Calculations on the reaction Na-O + HF → Na-F + H-O of one molecule with one Na-O bond in amorphous Na2Si2O5 (at one 2.2 Å bond picked for a low transition state and for a low product, with the attacked Na bonded to 3 O, and the leaving O to 1 Si and 2 Na at angles of 87° and 145° to the bond) with PBE0-D3(BJ) on r²SCAN+rVV10 geometries (remark: a learned potential made the glass; the molecule falls apart with no barrier) yield a calculated band gap E_g of the simulation cell (Γ point, product) of 6.05 eV.
Calculations on Nb [Im-3m] (in shear on (112) along [11-1], other stresses relaxed) with r2SCAN yield an E_strain at shear strain γ = 1.4% of 0.3 meV/atom and an E_strain at shear strain γ = 3.5% of 2.0 meV/atom.
Calculations on Be-Si co-doped wurtzite AlN with 16.7% Be and 16.7% Si on the cation sites (zero external stress, single Al32Be8Si8N48 SQS cell, concerted ferroelectric switching via layered hexagonal geometry) with r²SCAN+rVV10 (remark: this method missed its lab check; real films switch at far lower fields) yield an intrinsic E_c from the steepest slope of the path (forward) of 35.5 MV/cm and an intrinsic coercive field from the maximum slope of the switching path, backward of 35.8 MV/cm.
With r2SCAN, we obtain for an O atom (bonded to 1 In, 1 Ga and 1 Zn; 3.41 Å from the defect) at an O vacancy (charge 0; the missing O was bonded to 2 In and 1 Ga; nearest metals Ga at 1.6 Å, In at 1.8 Å, In at 2.5 Å, In at 3.3 Å and In at 3.5 Å) in amorphous In-Ga-Zn oxide (In:Ga:Zn = 4:1:1) (remark: not checked against measurements; a learned potential made the glass; with the core hole its sign may differ) an initial-state O 1s core-level shift (CLS) from the mean O binding energy in the defect-free film of -0.12 eV and an initial-state contribution to the O 1s binding energy shift, referenced to the same atom with no defect present of 0.23 eV.
With PBEsol, we obtain for the band of the C-C stretch of CH3 bonded to C (mixed with the N-C stretch of CH3 bonded to N; N-C stretch of CH2 bonded to C and N; the 2nd highest in wavenumber of 3 such; one mode per cell) at the reacting site after the step O-H* + Hf(NEtMe)4 → O-Hf(NEtMe)3* + HNEtMe on Ge(100)-(2×1) with 0.5 ML OH and 0.5 ML H (one of each on every dimer, OH all on one side of the row) (lateral cell size 1.3 nm²) (remark: not checked against measurements; the product may have lower forms) an IR intensity per cell with the field normal to the surface of 7.8 km/mol.
With rev-vdW-DF2, we obtain for Al(N(CH3)2)3 adsorbed on Al/Ni-terminated NiAl(110) precovered with 3.0 CH2CHCH2 per nm² (simulation cell of 1.64 nm² in the surface plane) (remark: the layer rearranges into a higher form than its reference, and a lower one may exist) a d_min(Al–Ni), adsorbate Al to surface Ni of 2.38 angstrom, a shortest Al-Al bond length at the adsorbate/surface interface of 2.87 angstrom, a d_min(N–Al), adsorbate N to surface Al of 2.05 angstrom, a length of the longest Al-N bond within the adsorbed species of 2.00 angstrom and a length of the longest C-N bond within the adsorbed species of 1.48 angstrom.
With optB88-vdW//rev-vdW-DF2, we obtain for the reaction NH* → H* + N* on Ru(10-15) precovered with 8.9 NH per nm² (1.35 nm² cell) (remark: not checked against measurements; the layer rearranges into a higher form than its reference, and a lower one may exist) a ΔE of reaction with adsorbates at infinite separation of 0.04 eV.
With rev-vdW-DF2, we obtain for an ordered monolayer of the carboxylic acid C7H5F9O2 (R-COOH → RCOO* + ½ H2, R = 1H,1H,2H,2H-perfluorohexyl) on bare Ir(111) (2.62 molecules per nm², 1 per cell) a no. of gauche bonds in tails of 1 per cell, an average number of molecule–surface bonds of 2 per molecule and a mean bond length between adsorbate O and surface Ir of 2.10 angstrom.
With RPBE on r²SCAN geometries, we obtain for interstitial Re in Mo3Si [Pm-3n] (remark: not checked against measurements; it pushes an atom of Si off its site) a dissolution energy of Re, referenced to bulk Re of 6.72 eV.
Calculations on Nb_Hf–Sr_Hf in monoclinic HfO2 (charge -2, spin 1/2, about C1 symmetry, nucleus: Hf with 7 O at 2.04 to 2.25 Å, 3.55 Å from the atom with the most spin) with HSE06 (remark: hardly checked against measurements for such a metal; the isotropic part lacks core polarization) yield a ¹⁷⁷Hf HFC principal value A_ii (lowest in magnitude) of 5.77 MHz, an intermediate-magnitude principal value of the ¹⁷⁷Hf hyperfine tensor of 6.19 MHz and a hafnium-177 hyperfine interaction tensor eigenvalue farthest from zero of 6.80 MHz.
Calculations on the point defect Na_Hf in HfZrO4 [Cmmm] with r2SCAN (remark: this charge state isn't settled) yield a nearest-neighbor Na-O distance (charge state +1) of 2.12 angstrom and a displacement of Na from the lattice site in charge state +1 of 0.27 angstrom.
With r²SCAN+rVV10//rev-vdW-DF2, we obtain for the dissociation of SiH2I2* into SiH2I* and I* on the Si-terminated C54 TiSi2(111) surface precovered with 15.4 F atoms/nm² (simulation cell of 1.36 nm² in the surface plane) (remark: the same calculation in rev-vdW-DF2 missed its lab check on clean surfaces' barriers; the layer has a lower arrangement that the search missed; the surface itself rearranges; counts from the reactant's rearranged layer; the top may be too high, as its layer is in a higher form than the reactant's; may include a further rebuilding of the surface) a TS energy vs. gas-phase reactant of 2.23 eV.
Calculations on the reaction O-Ni(C5H5)* + H2S → O-Ni(SH)* + CpH (co-reactant's ligand exchange; following O-H* + NiCp2 → O-Ni(C5H5)* + CpH; the grafted Ni is bonded to one O of the surface) on α-cristobalite SiO2(101) surface with a single-silanol density of 4.9 nm⁻² (1.63 nm² slab cell) with RPBE//r²SCAN+rVV10 (remark: r2SCAN+rVV10 missed its lab check on barriers; a spin crossing wasn't calculated) yield a ΔE‡ (from the adsorbed state) of 0.81 eV, a transition state energy with respect to the isolated reactants of 0.75 eV, a ΔE‡_rev (adsorbed products) of 1.17 eV and an overall energy barrier including desorption (largest rise from any state to a later one) of 0.83 eV.
Calculations on the band of the rock of CH3 bonded to N (the 3rd highest in wavenumber of 3 such; 6 modes per cell) at the reacting site after the step O-H* + Hf(NMe2)4 → O-Hf(NMe2)3* + HNMe2 on β-Si3N4(0001) with 6.0 OH and 6.0 NH per nm² (1.5 nm² cell) with r²SCAN+rVV10 (remark: such values missed their lab check in r2SCAN+rVV10; the product may have lower forms) yield a minimum harmonic wavenumber among the band's modes of 1076 cm-1 and a ν̃_harm of the band's highest-wavenumber component of 1099 cm-1.
With r2SCAN, we obtain for an In atom (with a share of the trapped electrons; neighbours O at 2.13, 2.19, 2.21 and 2.39 Å; nearest metal Ga at 2.86 Å; 1.9 Å from the defect) at an O vacancy (charge 0; the missing O was bonded to 2 In and 1 Ga; nearest metals Ga at 1.6 Å, In at 1.9 Å, In at 2.6 Å, Ga at 3.1 Å and In at 3.6 Å) in amorphous In-Ga oxide (In:Ga = 2:1) (remark: not checked against measurements; a learned potential made the glass; with the core hole its sign may differ) an initial-state In 1s core-level shift (CLS) from the mean In binding energy in the defect-free film of 0.40 eV and an initial-state contribution to the In 1s binding energy shift, referenced to the same atom with no defect present of 0.31 eV.
With r²SCAN-D4/SMD//B3LYP-D4, we obtain for the aqueous cleavage of the Si-O bond of Si(OH)-O at a corner of the cage Si4O6, whose other corners bear H (a cluster model of SiO2) by water (helped by H3PO4) (3 further explicit waters, etchant at 1 mol/L, associative path) (remark: this method missed its lab check; the change with temperature is unreliable) a log10 of the per-bond transition state theory rate in s⁻¹ at 80 °C in 1 M etchant of 3.4 and a log10 of the per-bond transition state theory rate in s⁻¹ at 160 °C in 1 M etchant of 3.2.
With r²SCAN on HSE06 geometries, we obtain for Co on Al's site in wurtzite AlN [P63mc] (charge -2, spin 1, about C1 symmetry, nucleus: Co with 4 N at 2.06 to 2.14 Å, part of the defect and with the most spin) an atomic spin population (Voronoi partitioning) of 1.900 electrons.
With r2SCAN, we obtain for the recoil ejection of F from the surface of (111)-oriented Si slab terminated with one Cl per top atom and then given 2.6 F-for-Cl substitutions per nm² (outward normal impulse on the fluorine atom, bound to 1 surface silicon atom and recessed 0.45 Å from the highest atom, 1.15 nm² simulation cell at 0 K) (remark: this method missed its lab check on differences between elements' cohesive energies) an unrelaxed removal energy of neutral F (all atoms fixed) of 5.73 eV.
Calculations on an N atom (bonded to 1 Al at 1.79 Å and 2 Ga at 1.84 to 1.85 Å; 0.0 Å from the defect's centre; 1.0 Å into the Al0.25Ga0.75N from the interface at the N face (000-1) of Al0.25Ga0.75N) at an N dangling bond (backed by two Ga and one Al) (charge -1; 1.0 Å into the Al0.25Ga0.75N from the interface at the N face (000-1) of Al0.25Ga0.75N) in a stack of SiO2 on the polar faces of Al0.25Ga0.75N with HSE06 ΔSCF (remark: atoms' shifts narrowly missed their lab check; one small model of the interface) yield a N 1s BE shift vs. the same atom without the defect of -2.89 eV.
Calculations on a Ga atom (bonded to 4 O; 3.72 Å from the defect) at interstitial H (charge -1; as H on metal; nearest metals In at 1.8 Å, In at 2.0 Å, Ga at 3.1 Å, Ga at 3.5 Å and Ga at 3.7 Å) in amorphous In-Ga oxide (In:Ga = 1:1) with r2SCAN (remark: such values missed their lab check; a learned potential made the glass; usually not the lowest form at this charge) yield a ⁷¹Ga quadrupolar coupling constant C_Q of -14.6 MHz and a η_Q of 0.73.
Calculations on F on O's site in amorphous InGaZnO4 of low density (5.24 g/cm³) with r2SCAN (remark: a learned potential made the glass; not checked against measurements) yield a standard deviation over sites of the Fermi level, counted upwards from the conduction band minimum, at which the ion takes two electrons and parts into a neutral O vacancy and a distant ion (charge +1) of 0.19 eV.
Calculations on the reaction Al(C2H5)(Cp)* → Al(Cp)* + C2H5* on Al-terminated Ni2Al3(10-11) with rev-vdW-DF2 (remark: this method missed its lab check; an adsorbate's ring lies on the surface, and has nearly left its metal; the barrier may be far too high, as the path may not begin at the reactant's lowest pose) yield a forward activation barrier from the adsorbed reactant of 0.70 eV.
Calculations on the reaction SiH3N(CH3)2* → N(CH3)2* + SiH3* on Si-terminated tetragonal MoSi2(112) precovered with 8.1 Cl per nm² (simulation cell of 1.24 nm² in the surface plane) with harmonic transition-state theory on optB88-vdW//rev-vdW-DF2 (remark: the same calculation in rev-vdW-DF2 missed its lab check on clean surfaces' barriers; the surface itself rearranges; the layer has a lower arrangement that the search missed; the layer rearranges into a higher form than its reference, and a lower one may exist; may include a further rebuilding of the surface; may be too fast, as any rise to the separated fragments isn't counted) yield a log10 k_fwd (s⁻¹) at 200 °C of -25.5, a log10 k_fwd (s⁻¹) at 300 °C of -19.2 and a log10 k_fwd (s⁻¹) at 400 °C of -14.8.
Calculations on substitutional F at the O site in a-InGaZnO with In:Ga:Zn = 1:2:1 (O site originally coordinated by Zn (1.99 Å), two In (2.16 and 2.23 Å) and Ga (2.18 Å)) with HSE06 (relaxed in HSE06) (remark: a learned potential made the glass; not checked against measurements; one site in one model) yield a Fermi level, counted upwards from the conduction band minimum, at which the ion takes two electrons and parts into a neutral O vacancy and a distant ion (charge +1) of 0.28 eV.